Calculated properties

At the PET-OMAD-S (machine-learned potential) level, LiAgTa2Te6 (space group C2/m) shows a volume of 25 Å³ per atom.
At the PBE level, Ti2MoCo2Si3 (space group Cmcm) shows a volume of 13 Å³ per atom.